DFT results

[DFT (r2SCAN)] amorphous In-Ga-Zn oxide (In:Ga:Zn = 1:3:2), O atom (neighbours Ga at 1.82 Å (which has 4 O), Zn at 1.96 Å (5 O), Ga at 2.01 Å (5 O), Zn at 2.28 Å (4 O); 3.37 Å from the defect) at interstitial H (charge -1; as H on metal; nearest metals In at 1.8 Å, Zn at 2.2 Å, Zn at 2.9 Å, Zn at 2.9 Å and Ga at 3.1 Å) (remark: not checked against measurements; a learned potential made the glass; usually not the lowest form at this charge; includes a lasting rearrangement of the glass; without the cell's charged background, about 0.2 eV higher per unit of positive charge; with the core hole its sign may differ): O 1s BE shift (initial state only) vs. mean O BE of the defect-free film = 0.33 eV, O 1s BE shift (initial state only, same atom, defective minus pristine) = -0.83 eV
[DFT (r2SCAN)] low-density amorphous structure of InGaZnO4 at 5.53 grams per cubic centimetre, O atom (bonded to 1 In and 2 Ga; 3.67 Å from the defect) at interstitial H (charge -1; as a hydroxyl; nearest metals Ga at 2.4 Å, Ga at 2.5 Å, Zn at 2.5 Å, Zn at 2.7 Å and In at 2.9 Å) (remark: not checked against measurements; a learned potential made the glass; metals trap two of the electrons, and in HSE06 such forms are almost never as stable as charge +1; includes a lasting rearrangement of the glass; without the cell's charged background, about 0.2 eV higher per unit of positive charge; with the core hole its sign may differ): O 1s BE shift (initial state only) vs. mean O BE of the defect-free film = 0.77 eV, O 1s BE shift (initial state only, same atom, defective minus pristine) = 0.02 eV
[DFT (r2SCAN)] a-In-Ga-O (cation ratio In:Ga = 1:1), O atom (neighbours In at 2.08 Å (which has 5 O), In at 2.09 Å (5 O), In at 2.14 Å (6 O); 2.43 Å from the defect) at an O vacancy holding one H (charge +1; as H on metal; the missing O was bonded to 3 In and 1 Ga; nearest metals Ga at 1.9 Å, In at 2.2 Å, In at 2.5 Å, In at 2.8 Å and In at 3.2 Å) (remark: not checked against measurements; a learned potential made the glass; without the cell's charged background, about 0.2 eV higher per unit of positive charge; with the core hole its sign may differ): O 1s BE shift (initial state only) vs. mean O BE of the defect-free film = -0.10 eV, O 1s BE shift (initial state only, same atom, defective minus pristine) = 0.40 eV
[DFT (r2SCAN)] amorphous indium gallium zinc oxide with an atomic ratio of In:Ga:Zn = 2:1:1, O atom (bonded to 2 In and 1 Ga; 3.74 Å from the defect) at interstitial H (charge -1; as H on metal; nearest metals In at 1.8 Å, In at 1.9 Å, Ga at 2.8 Å, In at 3.4 Å and Ga at 3.5 Å) (remark: not checked against measurements; a learned potential made the glass; usually not the lowest form at this charge; without the cell's charged background, about 0.2 eV higher per unit of positive charge; with the core hole its sign may differ): O 1s BE shift (initial state only) vs. mean O BE of the defect-free film = -0.23 eV, O 1s BE shift (initial state only, same atom, defective minus pristine) = -0.08 eV
[DFT (r2SCAN)] amorphous indium gallium zinc oxide with an atomic ratio of In:Ga:Zn = 5:1:3, O atom (bonded to 3 In and 1 Zn; 3.70 Å from the defect) at interstitial H (charge +1; as a hydroxyl; nearest metals In at 2.3 Å, In at 2.5 Å, In at 2.6 Å, Ga at 2.6 Å and In at 3.2 Å) (remark: not checked against measurements; a learned potential made the glass; without the cell's charged background, about 0.2 eV higher per unit of positive charge; with the core hole its sign may differ): O 1s BE shift (initial state only) vs. mean O BE of the defect-free film = 0.21 eV, O 1s BE shift (initial state only, same atom, defective minus pristine) = 0.23 eV
[DFT (r2SCAN)] amorphous indium gallium zinc oxide with an atomic ratio of In:Ga:Zn = 4:1:1, O atom (bonded to 4 In; 2.82 Å from the defect) at an O vacancy holding two H (charge 0; as two H on metals; the missing O was bonded to 3 In and 1 Zn; nearest metals In at 2.1 Å, In at 2.1 Å, In at 2.1 Å, In at 3.3 Å and In at 3.8 Å) (remark: not checked against measurements; a learned potential made the glass; includes a lasting rearrangement of the glass; with the core hole its sign may differ): O 1s BE shift (initial state only) vs. mean O BE of the defect-free film = -0.36 eV, O 1s BE shift (initial state only, same atom, defective minus pristine) = -0.04 eV
[DFT (r2SCAN)] amorphous indium gallium zinc oxide with an atomic ratio of In:Ga:Zn = 1:1:4, O atom (bonded to 1 In and 3 Zn; 2.85 Å from the defect) at interstitial H (charge -1; as H on metal; nearest metals Zn at 1.6 Å, Zn at 1.8 Å, In at 2.9 Å, Zn at 3.0 Å and In at 3.3 Å) (remark: not checked against measurements; a learned potential made the glass; usually not the lowest form at this charge; without the cell's charged background, about 0.2 eV higher per unit of positive charge; with the core hole its sign may differ): O 1s BE shift (initial state only) vs. mean O BE of the defect-free film = -0.14 eV, O 1s BE shift (initial state only, same atom, defective minus pristine) = 0.10 eV
[DFT (r2SCAN)] amorphous indium gallium zinc oxide with an atomic ratio of In:Ga:Zn = 2:1:2, O atom (bonded to 3 In and 1 Ga; 3.79 Å from the defect) at interstitial H (charge -1; as a hydroxyl; nearest metals Ga at 2.3 Å, In at 2.4 Å, Zn at 2.7 Å, In at 2.7 Å and Zn at 2.8 Å) (remark: not checked against measurements; a learned potential made the glass; it may ionize in a larger cell; metals trap two of the electrons, and in HSE06 such forms are almost never as stable as charge +1; without the cell's charged background, about 0.2 eV higher per unit of positive charge; with the core hole its sign may differ): O 1s BE shift (initial state only) vs. mean O BE of the defect-free film = 0.01 eV, O 1s BE shift (initial state only, same atom, defective minus pristine) = -0.15 eV
[DFT (r2SCAN)] a-In-Ga-O (cation ratio In:Ga = 3:1), O atom (neighbours In at 2.08 Å (which has 5 O), In at 2.08 Å (5 O), In at 2.13 Å (6 O)), melt-quench model no. 2, without defects (remark: not checked against measurements; a learned potential made the glass): O 1s BE shift (initial state only) vs. mean O BE of the defect-free film = 0.17 eV
[DFT (r2SCAN)] amorphous indium gallium zinc oxide with an atomic ratio of In:Ga:Zn = 1:1:2, O atom (bonded to 1 Ga and 2 Zn; 3.35 Å from the defect) at interstitial H (charge -1; as H on metal; nearest metals Zn at 1.5 Å, In at 2.0 Å, In at 3.3 Å, Zn at 3.6 Å and In at 3.7 Å) (remark: not checked against measurements; a learned potential made the glass; usually not the lowest form at this charge; includes a lasting rearrangement of the glass; without the cell's charged background, about 0.2 eV higher per unit of positive charge; with the core hole its sign may differ): O 1s BE shift (initial state only) vs. mean O BE of the defect-free film = -0.59 eV, O 1s BE shift (initial state only, same atom, defective minus pristine) = 0.09 eV
[DFT (r2SCAN)] amorphous indium gallium zinc oxide with an atomic ratio of In:Ga:Zn = 1:3:6, O atom (bonded to 1 Ga and 3 Zn; 3.24 Å from the defect) at an O vacancy (charge 0; the missing O was bonded to 1 Ga and 3 Zn; nearest metals Zn at 1.4 Å, Zn at 1.6 Å, Zn at 2.0 Å, Ga at 2.5 Å and Zn at 2.9 Å) (remark: not checked against measurements; a learned potential made the glass; with the core hole its sign may differ): O 1s BE shift (initial state only) vs. mean O BE of the defect-free film = 0.47 eV, O 1s BE shift (initial state only, same atom, defective minus pristine) = 0.33 eV
[DFT (r2SCAN)] amorphous indium gallium zinc oxide with an atomic ratio of In:Ga:Zn = 3:1:1, O atom (neighbours Ga at 1.85 Å (which has 4 O), In at 2.15 Å (6 O), In at 2.18 Å (6 O); 3.21 Å from the defect) at an O vacancy (charge 0; the missing O was bonded to 2 In and 1 Ga; nearest metals Ga at 1.6 Å, In at 1.9 Å, In at 2.6 Å, In at 3.5 Å and In at 3.7 Å) (remark: not checked against measurements; a learned potential made the glass; it may ionize in a larger cell; with the core hole its sign may differ): O 1s BE shift (initial state only) vs. mean O BE of the defect-free film = 0.56 eV, O 1s BE shift (initial state only, same atom, defective minus pristine) = -0.30 eV
[DFT (r2SCAN)] a-In-Ga-O (cation ratio In:Ga = 2:1), O atom (bonded to 2 In and 1 Ga; 2.49 Å from the defect) at interstitial H (charge +1; as a hydroxyl; nearest metals Ga at 2.4 Å, In at 2.7 Å, Ga at 2.8 Å, Ga at 3.0 Å and In at 3.2 Å) (remark: not checked against measurements; a learned potential made the glass; without the cell's charged background, about 0.2 eV higher per unit of positive charge; with the core hole its sign may differ): O 1s BE shift (initial state only) vs. mean O BE of the defect-free film = 0.36 eV, O 1s BE shift (initial state only, same atom, defective minus pristine) = 0.05 eV
[DFT (r2SCAN)] a-In-Ga-O (cation ratio In:Ga = 1:2), O atom (bonded to 3 Ga; 2.82 Å from the defect) at an O vacancy holding one H (charge +1; as H on metal; the missing O was bonded to 1 In and 2 Ga; nearest metals Ga at 1.9 Å, Ga at 2.0 Å, In at 2.3 Å, In at 3.3 Å and Ga at 3.5 Å) (remark: not checked against measurements; a learned potential made the glass; without the cell's charged background, about 0.2 eV higher per unit of positive charge; with the core hole its sign may differ): O 1s BE shift (initial state only) vs. mean O BE of the defect-free film = 0.48 eV, O 1s BE shift (initial state only, same atom, defective minus pristine) = 0.10 eV